Simulation summary

K2Li3I5 in C2/m, Mg(Li) defect (4-fold site), substituted fraction x = 1/9; PBEsol+D3(BJ) (remark: doubtful: it includes the strain energy of another functional's geometry); substitution energy 2.56 eV
SrCoGa5 in P4/mmm, La(Sr) defect, substituted fraction x = 1/4; PET-OMAD-S (machine-learned potential); substitution energy -1.03 eV
Co2TiO4 in Imma, Ta substituting for Ti, 1 in 4; r2SCAN meta-GGA (remark: not the ground state); substitution energy 1.19 eV
GeC (germanium carbide) in P3m1, B(Ge) defect (site 5 of 5), substituted fraction x = 1/15; DFT (PBEsol); substitution energy 1.05 eV
Al4Zr2C5 in C2/m, In substituting for Al (site 1 of 2), 1 in 12; SG4; substitution energy 2.86 eV
NbVSb4 in Cm, Hf(Nb) defect, substituted fraction x = 1/6; DFT (PBEsol); substitution energy -0.25 eV
CaAu6Si2 in P4/mmm, Pt(Au) defect (14-fold site), substituted fraction x = 1/24; DFT (PBEsol); substitution energy -0.16 eV
In7GaTe4Se4 in Pm, P(Te) defect (site 1 of 4), substituted fraction x = 1/8; rVV10; substitution energy 0.96 eV
MnCo2Al in Fm-3m, Mo substituting for Mn, 1 in 8; PET-OMat-S (machine-learned potential); substitution energy 0.14 eV
TiRuNiAl in F-43m, Cu(Ni) defect, substituted fraction x = 1/8; r2SCAN+rVV10; substitution energy 0.79 eV
In3GaP2As2 in R3m, Sb(P) defect (site 1 of 4), substituted fraction x = 1/12; DFT (PBEsol) (remark: doubtful: it relaxed to a cell whose proportions differ from the given one's by over 8%); substitution energy 0.56 eV
KHgC2N2I in Cmcm, Ga(Hg) defect, substituted fraction x = 1/6; r2SCAN+D4+SOC (remark: doubtful: it includes the strain energy of another functional's geometry); substitution energy 0.59 eV
SnSb2Te4 in R-3m, Cd(Sb) defect, substituted fraction x = 1/8; HSE06 hybrid DFT (remark: doubtful: it includes the strain energy of another functional's geometry); substitution energy -0.42 eV
V4MoCr3 in Pmmm, Mn(Cr) defect (14-fold site), substituted fraction x = 1/12; r2SCAN meta-GGA; substitution energy -0.42 eV
Sr5Ga9 in R-3m, Y(Sr) defect (16-fold site), substituted fraction x = 1/10; vdW-DF-C09 (remark: doubtful: it includes the strain energy of another functional's geometry); substitution energy -0.10 eV
Ti3B4 in C2/m, Sn(Ti) defect (7-fold site), substituted fraction x = 1/15; HSE06 hybrid DFT; substitution energy 4.01 eV
SrAu2Ag2 in I4/mmm, Li(Ag) defect, substituted fraction x = 1/10; rev-vdW-DF2 (remark: doubtful: it includes the strain energy of another functional's geometry); substitution energy -0.68 eV
thortveitite-type scandium disilicate, vanadium-on-Si substitution, substituted fraction x = 1/8; BEEF-vdW (remark: doubtful: it includes the strain energy of another functional's geometry); substitution energy 1.89 eV
ZrTiTa2N4 in Pmm2, Hf(Ti) defect, substituted fraction x = 1/4; BEEF-vdW (remark: doubtful: it includes the strain energy of another functional's geometry); substitution energy -0.24 eV
PdIn in Pm-3m, Sb substituting for Pd, 1 in 16; r2SCAN meta-GGA; substitution energy 2.98 eV
Sc2HfRu3 in P-3m1, Pd substituting for Ru (next to 1 Hf and 7 Sc), 1 in 18; HSE06 hybrid DFT (remark: doubtful: it includes the strain energy of another functional's geometry); substitution energy -1.15 eV
Sc2NiAl8 in P4/mmm, Ti(Sc) defect, substituted fraction x = 1/8; rev-vdW-DF2 (remark: doubtful: it includes the strain energy of another functional's geometry); substitution energy 0.45 eV
yavapaiite-type BaHfP2O8, Ge(P) defect, substituted fraction x = 1/6; PET-OMat-S (machine-learned potential); substitution energy 4.31 eV
RaHN in I4mm, C(N) defect, substituted fraction x = 1/8; HSE06 hybrid DFT; substitution energy 3.56 eV
Nb6MoCr in I4/mmm, Mn(Cr) defect, substituted fraction x = 1/4; r2SCAN+rVV10; substitution energy -0.35 eV
KTl2Br3 in C2/m, Te(Br) defect (site 2 of 2), substituted fraction x = 1/15; AM05 (remark: doubtful: it includes the strain energy of another functional's geometry); substitution energy 2.80 eV
ZrCl2I2 in P2/c, Br(Cl) defect, substituted fraction x = 1/12; rVV10; substitution energy 0.43 eV
Cs2GeAs2 in Ibam, Se(As) defect, substituted fraction x = 1/12; r2SCAN+rVV10 (remark: doubtful: it includes the strain energy of another functional's geometry); substitution energy -0.44 eV
monoclinic Y2O3 in C2/m, Pb substituting for Y (site 2 of 3), 1 in 12; r2SCAN+rVV10 (remark: doubtful: it includes the strain energy of another functional's geometry); substitution energy 7.82 eV
B1 PbTe, Er substituting for Pb, 1 in 16; MACE-MPA-0 (machine-learned potential); substitution energy -2.08 eV
cubic double perovskite Ba2YMoO6, W(Mo) defect, substituted fraction x = 1/4; HSE06 hybrid DFT; substitution energy -0.90 eV
akimotoite (magnesium metasilicate) in R-3, Y(Mg) defect, substituted fraction x = 1/8; DFT (PBEsol); substitution energy 2.94 eV